When a scandium-for-silicon substitution next to a carbon self-interstitial in 4H-SiC (4H polytype, charge -1, on the Si site with 4 C at 1.88 to 1.89 Å and the C site with 4 Si at 1.89 Å, atom: Sc with 6 C at 2.10 to 2.72 Å, part of the defect) is calculated with r²SCAN ΔSCF (remark: such values missed their lab check, which had only other elements), the ΔE_B(Sc 2p) relative to Sc_Si (q = -1) is -0.97 eV, the initial-state term of ΔE_B(Sc 2p) (reference: Sc on the Si site, defect charge -1) is -0.85 eV and the final-state contribution to the Sc 2p core-level shift relative to Sc on the Si site in charge state -1 is -0.12 eV.